## non-crystalline InGaZnO4 formed by cooling at 270 kelvin per picosecond, Ga atom (neighbours O at 1.90, 1.92, 1.94, 1.97 and 2.02 Å; nearest metal Ga at 2.83 Å), undefected host, quenched structure no. 6
r2SCAN ΔSCF results
remark: not checked against measurements; a learned potential made the glass
XPS chemical shift ΔEb of the Ga 2p level relative to its mean in the defect-free film: 0.14 eV